Simulation summary

r2SCAN+SOC predicts that tetragonal V₄Ru₄Ir₅ (space group I4/m, #87) (remark: doubtful: it includes the strain energy of another functional's geometry) has a formation energy from the elements of -0.35 eV/atom. DFT (PBEsol) gives P substituting for As (site 3 of 4) in CoPdAs6 (space group C2/m) (1 in 24) an energy of substitution of -0.10 eV. DFT (PBEsol) gives a trigonal Mn₃Rh₂Pt(10-10) slab (space group P-3m1, #164) (slab thickness = 11.1 Å) a theoretical E_g of 0.00 eV. DFT (PBEsol) predicts that a Ti-for-Sc substitution (next to 4 Ni, 1 Pd and 3 Zn) in rhombohedral Sc₄PdNi₂Zn (space group R-3m, #166) (site fraction 1/16) has an electronic density of states near the Fermi level (within about 0.4 eV) of 0.770 states/eV per atom. r2SCAN+D4 predicts that a neutral P antisite on the In site (site 2 of 8) in rhombohedral In₈P₃As₅ (space group R3m, #160) (48-atom simulation cell) (remark: doubtful) has a total spin magnetic moment of the cell of 0.222 μ_B and a largest atomic spin magnetic moment of 0.029 μ_B. HSE06 hybrid DFT gives Ca4GeTe5 (space group I4/mmm) (remark: doubtful: the k-mesh, or the interpolation on it, may be too coarse) a strong-absorption edge at α = 10 × 10⁴ cm⁻¹ of 2.015 eV, a reflectance at 589 nm of 47.84 %, a refractive index at 589 nm of 5.026 and an absorption index k at 589 nm of 1.493. HSE12s gives monoclinic SrCuGe₂ (space group P2₁/m, #11) an electronic density of states near the Fermi level (within about 0.4 eV) of 0.276 states/eV per atom. HSE06 hybrid DFT predicts that the (110) surface of MnFe3CoNi (space group P4mm) (6.9 Å film) has an electronic density of states near the Fermi level (within about 0.2 eV) of 0.241 states/eV per atom, a spin polarisation in the vicinity of the Fermi level of -21.97 % and a largest atomic spin magnetic moment of 4.009 μ_B. r2SCAN meta-GGA predicts that a neutral Ga antisite on the Sc site (next to 2 Ga, 1 Se and 3 Te) in monoclinic Sc₄GaTe₂Se (space group P2/m, #10) (32-atom simulation cell) has an electronic density of states near the Fermi level (within about 0.4 eV) of 0.380 states/eV per atom. DFT (PBEsol) gives AlGa3P2As2 (space group P-1) a theoretical E_g of 0.38 eV. DFT (PBEsol) predicts that an In-for-Zn substitution in cubic Ti₂PdZn (space group F-43m, #216) (site fraction 1/8) has an electronic density of states near the Fermi level (within about 0.4 eV) of 0.839 states/eV per atom, a spin polarisation in the vicinity of the Fermi level of 70.58 %, a total spin magnetic moment of the cell of 17.04 μ_B and a largest atomic spin magnetic moment of 1.121 μ_B. HISS predicts that a hexagonal Zr₆PdSe₂(10-10) slab (space group P-62m, #189) (slab thickness = 19.3 Å) has an E_vac − E_F of 3.76 eV. DFT (PBEsol) gives a tetragonal MnCoZn₂(100) slab (space group I4/mmm, #139) (slab thickness = 3.6 Å) an electronic density of states near the Fermi level (within about 0.2 eV) of 0.502 states/eV per atom, a spin polarisation in the vicinity of the Fermi level of -36.97 % and a largest atomic spin magnetic moment of 3.377 μ_B. r2SCAN meta-GGA predicts that the (100) surface of SrS3 (space group Aea2) (6.7 Å film) has a surface formation energy of 0.32 J/m^2. r2SCAN+rVV10 gives the (11-20) surface of Co2AgAl (space group P-6m2) (5.3 Å film) a theoretical E_g of 0.00 eV. HSE12 predicts that a monoclinic Pd₅Sn(010) slab (space group C2/m, #12) (slab thickness = 8.0 Å) has a theoretical E_g of 0.00 eV. r2SCAN meta-GGA gives O substituting for C in Y2MnAuC (space group P4/mmm) (1 in 6) an electronic density of states near the Fermi level (within about 0.4 eV) of 0.442 states/eV per atom and a total spin magnetic moment of the cell of 0.001 μ_B. r2SCAN+rVV10 gives a Pb-for-Ge substitution (site 1 of 2) in rhombohedral Ge₃Te₄ (space group R-3m, #166) (site fraction 1/12) an electronic density of states near the Fermi level (within about 0.4 eV) of 0.502 states/eV per atom. BLYP gives a (010) slab of monoclinic vanadyl molybdate (VMoO₅) (space group Cm, #8) (slab thickness = 7.4 Å) an E_vac − E_VBM of 4.99 eV. r2SCAN+SOC predicts that tetragonal Pt₉AuCu₂ (space group P4/mmm, #123) has an electronic density of states near the Fermi level (within about 0.4 eV) of 0.857 states/eV per atom. DFT (PBEsol) predicts that orthorhombic Sc₂ZrO (space group Cmmm, #65) has a B_0 of 102 GPa. TASK gives the (10-11) surface of MgBe2N2 (space group P-3m1) (6.8 Å film) an E_vac − E_VBM of 3.84 eV. r2SCAN meta-GGA gives a B-for-Se substitution (site 2 of 2) in orthorhombic Sc₄Se₃S (space group Cmmm, #65) (site fraction 1/12) a lattice parameter a of 7.627 Å, a lattice parameter b of 10.75 Å, a c-axis lattice parameter of 3.792 Å, an average distance from the dopant site to its 6 nearest neighbors of 2.387 Å and a lattice volume change on a per-atom basis of -1.516 %. HSE06 hybrid DFT gives cubic Ba₄As (space group Pm-3m, #221) a formation energy from the elements of -0.56 eV/atom.